Simulation summary

When yttrium-doped wurtzite Al$_{0.75}$Sc$_{0.25}$N (16.7% of cation sites) ((0001) epitaxial film, +2% biaxial strain, alloy modeled by one Al$_{28}$Sc$_{12}$Y$_{8}$N$_{48}$ SQS) is calculated with r²SCAN+rVV10, the unit-cell volume per cation site is 24.90 Å³, the c/a ratio is 1.439, the mean dimensionless internal parameter, u is 0.4132 and the in-plane film stress, averaged over the two in-plane directions (tensile > 0) is 4.4 GPa.

We ran r²SCAN+rVV10 on polar orthorhombic (Pca21) Hf0.5Zr0.5O2 with Ti on 6.25% of the cation sites ((111) film at 0% biaxial strain, one quasi-random Hf15Zr15Ti2O64 cell, uniform polarization reversal through the tetragonal structure) and found that its cell volume per cation at the saddle point is 33.51 Å³ and its computed electronic band gap (at the transition state) is 3.6 eV.

We ran r²SCAN+rVV10 on In- and Nb-codoped o-ZrO$_{2}$ (Pca2₁), In at 3.12% and Nb at 3.12% of the cation sublattice (stress-free, one SQS (Zr$_{30}$InNbO$_{64}$), homogeneous switching, polar layers become spacers and spacers become polar) (remark: the band's highest image may be no saddle; another path to the same state is lower) and found that its cell volume per cation at the saddle point is 36.81 Å³ and its computed electronic band gap (at the transition state) is 4.1 eV.

We ran r²SCAN+rVV10 on ZrO$_{2}$ (polar orthorhombic, Pca2_1) co-doped with Gd on 6.25% and Ce on 3.12% of cation sites, with charge-compensating vacancies on 1.56% of the O sublattice (σ = 0, Zr$_{29}$Gd$_{2}$CeO$_{63}$ SQS (one configuration), homogeneous P reversal through Pbcm, O anions traversing the metal planes) (remark: 4f levels left out) and found that its cell volume per cation at the saddle point is 33.90 Å³ and its computed electronic band gap (at the transition state) is 2.0 eV.

We ran r²SCAN+rVV10 on nonpolar layered hexagonal Al$_{0.67}$Sc$_{0.33}$N with its layers held flat and magnesium substituting for 4.17% of the cations and oxygen for 4.17% of the anions (cell and ions relaxed to zero stress, single Al$_{30}$Sc$_{16}$Mg$_{2}$N$_{46}$O$_{2}$ SQS cell) and found that its unit-cell volume per cation site is 21.94 Å³ and its c/a ratio is 1.253.

We ran r²SCAN+rVV10 on wurtzite AlN with B on 8.33% of the cation sites, with the dopants confined to every second basal plane (stress-free, Al44B4N48 cell) and found that its unit-cell volume per cation site is 19.92 Å³, its c/a ratio is 1.601 and its mean dimensionless internal parameter, u is 0.3813.

We ran r²SCAN+rVV10 on scandium-doped wurtzite GaN (16.7% of cation sites) ((0001) film, -1% biaxial strain, one Ga$_{40}$Sc$_{8}$N$_{48}$ SQS, lowest-barrier unconstrained switching path found, 48 f.u.) and found that its cell volume per cation at the saddle point is 23.70 Å³, its transition-state c/a ratio is 1.666 and its computed electronic band gap (at the transition state) is 2.5 eV.

We ran r²SCAN+rVV10 on ZrO$_{2}$ (polar orthorhombic, Pca2_1) co-doped with La on 12.5% and Si on 6.25% of cation sites, with charge-compensating vacancies on 3.12% of the O sublattice (cell and ions relaxed to zero stress, single Zr$_{26}$La$_{4}$Si$_{2}$O$_{62}$ SQS cell) (remark: the polar phase is strongly distorted) and found that its unit-cell volume per cation site is 35.43 Å³ and its average polar distortion amplitude per anion, measured from the fluorite positions is 0.201 angstrom.

We ran r²SCAN+rVV10 on AlN in the NaCl (B1) structure with 12.5% zirconium on the metal sites and compensating metal vacancies on 4.17% of them (cell and ions relaxed to zero stress, single Al$_{40}$Zr$_{6}$N$_{48}$ SQS cell) and found that its unit-cell volume per cation site is 17.69 Å³.

When NaCl-type Ga$_{0.75}$Sc$_{0.25}$N with B substituting 4.17% of the cations (cell and ions relaxed to zero stress, single Ga$_{34}$Sc$_{12}$B$_{2}$N$_{48}$ SQS cell) is calculated with r²SCAN+rVV10, the unit-cell volume per cation site is 19.88 Å³.

When ZrO$_{2}$, tetragonal, S.G. P42/nmc, cation sites 12.5% Gd and 12.5% Ta (cell and ions relaxed to zero stress, single Zr$_{24}$Gd$_{4}$Ta$_{4}$O$_{64}$ SQS cell) is calculated with r²SCAN+rVV10, the unit-cell volume per cation site is 34.22 Å³.

When Y- and Ta-codoped o-ZrO$_{2}$ (Pca2₁), Y at 6.25% and Ta at 6.25% of the cation sublattice (zero stress, single Zr$_{28}$Y$_{2}$Ta$_{2}$O$_{64}$ SQS, homogeneous polarization switching via the tetragonal phase) is calculated with r²SCAN+rVV10, the cell volume per cation at the saddle point is 34.14 Å³ and the computed electronic band gap (at the transition state) is 4.3 eV.